Computed values

At the HSE06 hybrid DFT level, Cd2Zn3TeSSe3 [Pm] shows a theoretical band gap of 1.5 eV.
At the DFT (PBEsol) level, a (101) slab of titanium ruthenium silicide Ti₄Ru₅Si [No. 123] (11.9 Å thick) shows a theoretical band gap of 0.0 eV.
According to HSE06 hybrid DFT, the lithium thallium mercury telluride LiTlHgTe₂ [No. 12] has a theoretical band gap of 1.3 eV.
Experiment gives bulk Mg3V2O8 (Cmce) an optical gap of 3.85 eV (fundamental absorption boundary, optical absorption). At the HSEsol level, the (0001) surface of Mg3V2O8 [R-3m] (4.6 Å film) shows a theoretical band gap of 1.6 eV.
At the BEEF-vdW level, the (110) surface of Sc3RhNi2 [P4/mmm] (6.6 Å film) shows a theoretical band gap of 0.0 eV.
At the HSE06 hybrid DFT level, a (112̄0) slab of indium aluminum phosphide In₂Al₃P₅ [No. 160] (8.0 Å thick) shows a theoretical band gap of 2.0 eV.
At the HISS level, a (101̄0) slab of yttrium niobium boride YNb₂B₆ [No. 191] (14.1 Å thick) shows a theoretical band gap of 0.0 eV.
According to r²SCAN+D3(BJ)+SOC, the cesium mercury indium chloride CsHgInCl₆ [No. 149] has a theoretical band gap of 3.3 eV.